First-principles data

r2SCAN gives Y5P4Se (Immm, no. 71) a color coordinate L* of 63, an a* coordinate in CIELAB color space of -1, a CIE 1976 b* coordinate of -2 and a colour coordinate C* (CIELAB) of 2.
r2SCAN gives intermetallic SrPt3Al9 (R32, no. 155) a color coordinate L* of 72, an a* coordinate in CIELAB color space of 0.00, a CIE 1976 b* coordinate of -3 and a colour coordinate C* (CIELAB) of 3.
r2SCAN predicts that intermetallic MgTiCo4 (F-43m, no. 216) has a color coordinate L* of 81, an a* coordinate in CIELAB color space of 4, a CIE 1976 b* coordinate of -1 and a colour coordinate C* (CIELAB) of 4.
r2SCAN gives SrNi4As2 (Cmmm) a color coordinate L* of 79, an a* coordinate in CIELAB color space of -3, a CIE 1976 b* coordinate of 10 and a colour coordinate C* (CIELAB) of 11.
r2SCAN+rVV10 predicts that intermetallic CaNiBi2 (P4/nmm, no. 129) has a color coordinate L* of 79, an a* coordinate in CIELAB color space of 6, a CIE 1976 b* coordinate of 8 and a colour coordinate C* (CIELAB) of 10.
r2SCAN gives intermetallic NbNiCu (P6/mmm, no. 191) a color coordinate L* of 82, an a* coordinate in CIELAB color space of -1, a CIE 1976 b* coordinate of -5 and a colour coordinate C* (CIELAB) of 5.
r2SCAN gives intermetallic ScPtGaAl (Cmc2_1, no. 36) a color coordinate L* of 78, an a* coordinate in CIELAB color space of 1, a CIE 1976 b* coordinate of 5 and a colour coordinate C* (CIELAB) of 5.
r2SCAN predicts that B2 ScAl (Pm-3m) has a color coordinate L* of 82, an a* coordinate in CIELAB color space of -1, a CIE 1976 b* coordinate of 5 and a colour coordinate C* (CIELAB) of 5.
r2SCAN gives intermetallic Sc2ZrRu (Imm2, no. 44) a color coordinate L* of 76, an a* coordinate in CIELAB color space of 0.00, a CIE 1976 b* coordinate of -1 and a colour coordinate C* (CIELAB) of 1.
r2SCAN predicts that yttrium palladium boride (Y3Pd13B2) (P6/mmm, no. 191) has a color coordinate L* of 80, an a* coordinate in CIELAB color space of 3, a CIE 1976 b* coordinate of 2 and a colour coordinate C* (CIELAB) of 3.
r2SCAN predicts that yttrium molybdenum nitride (Y3Mo2N6) (I4/mmm, no. 139) has a color coordinate L* of 56, an a* coordinate in CIELAB color space of -2, a CIE 1976 b* coordinate of -15 and a colour coordinate C* (CIELAB) of 15.
r2SCAN predicts that zirconium aluminum boride (ZrAlB4) (P6/mmm, no. 191) has a color coordinate L* of 71, an a* coordinate in CIELAB color space of 3, a CIE 1976 b* coordinate of 3 and a colour coordinate C* (CIELAB) of 4.
r2SCAN gives intermetallic MgCuAl4 (Cmcm, no. 63) a color coordinate L* of 88, an a* coordinate in CIELAB color space of -1, a CIE 1976 b* coordinate of -4 and a colour coordinate C* (CIELAB) of 4.
r2SCAN predicts that intermetallic Pd3Ag2Au6 (C2/m, no. 12) has a color coordinate L* of 80, an a* coordinate in CIELAB color space of 1, a CIE 1976 b* coordinate of 6 and a colour coordinate C* (CIELAB) of 6.
r2SCAN predicts that CaZn10Ga2 (Fmmm) has a color coordinate L* of 91, an a* coordinate in CIELAB color space of -1, a CIE 1976 b* coordinate of 0.00 and a colour coordinate C* (CIELAB) of 1.
r2SCAN predicts that intermetallic AgAl7 (R-3m, no. 166) has a color coordinate L* of 95, an a* coordinate in CIELAB color space of 0.00, a CIE 1976 b* coordinate of 0.00 and a colour coordinate C* (CIELAB) of 0.00.